Computed values

compound; space group; functional; remark; result
Cu2BaS2; I4/mmm; an optimally tuned hybrid (PBE-based, with a spin-orbit correction); -; min. direct gap minus E_g (optimally tuned hybrid DFT) 0.00 eV
Ba3Si2As4; C2/c; an optimally tuned hybrid (PBE-based, with a spin-orbit correction); -; min. direct gap minus E_g (optimally tuned hybrid DFT) 0.11 eV
spinel ZnGa2O4; Fd-3m; an optimally tuned hybrid (PBE-based, with a spin-orbit correction); -; min. direct gap minus E_g (optimally tuned hybrid DFT) 0.19 eV
delafossite ScAgO2; -; an optimally tuned hybrid (PBE-based, with a spin-orbit correction); -; min. direct gap minus E_g (optimally tuned hybrid DFT) 0.62 eV
KNbO8P2; P21/c; an optimally tuned hybrid (PBE-based, with a spin-orbit correction); -; min. direct gap minus E_g (optimally tuned hybrid DFT) 0.00 eV
C6Te2F12; P21/c; an optimally tuned hybrid (PBE-based, with a spin-orbit correction); -; min. direct gap minus E_g (optimally tuned hybrid DFT) 0.02 eV
digallium pentatelluride; I4/m; an optimally tuned hybrid (PBE-based, with a spin-orbit correction); -; min. direct gap minus E_g (optimally tuned hybrid DFT) 0.03 eV
AlNdBaO4; I4mm; an optimally tuned hybrid (PBE-based); 4f levels left out; "min. direct gap minus E_g (optimally tuned hybrid DFT) 0.15 eV; SR exact-exchange weight from optimal tuning 24.6 %; spatial spread of the Wannier orbital on which the hybrid functional is tuned 1.75 Å²"
Mg4TeSe3; R3m; an optimally tuned hybrid (PBE-based, with a spin-orbit correction); -; min. direct gap minus E_g (optimally tuned hybrid DFT) 0.00 eV
CdI2-type silicon disulfide; -; an optimally tuned hybrid (PBE-based); -; "min. direct gap minus E_g (optimally tuned hybrid DFT) 0.64 eV; SR exact-exchange weight from optimal tuning 27.0 %; spatial spread of the Wannier orbital on which the hybrid functional is tuned 2.04 Å²"
HgMgSe2; I-42d; an optimally tuned hybrid (PBE-based, with a spin-orbit correction); -; min. direct gap minus E_g (optimally tuned hybrid DFT) 0.00 eV
scandium tellurite; P21/c; an optimally tuned hybrid (PBE-based, with a spin-orbit correction); -; min. direct gap minus E_g (optimally tuned hybrid DFT) 0.03 eV
Al2CaSi6O16; P1; an optimally tuned hybrid (PBE-based); -; "min. direct gap minus E_g (optimally tuned hybrid DFT) 0.01 eV; SR exact-exchange weight from optimal tuning 40.8 %; spatial spread of the Wannier orbital on which the hybrid functional is tuned 0.82 Å²"
Cu2BaGeS4; P3121; an optimally tuned hybrid (PBE-based, with a spin-orbit correction); -; min. direct gap minus E_g (optimally tuned hybrid DFT) 0.01 eV
YInSe2; R-3m; an optimally tuned hybrid (PBE-based, with a spin-orbit correction); -; min. direct gap minus E_g (optimally tuned hybrid DFT) 0.88 eV
BeLa2O4; Pnma; an optimally tuned hybrid (PBE-based, with a spin-orbit correction); -; min. direct gap minus E_g (optimally tuned hybrid DFT) 0.00 eV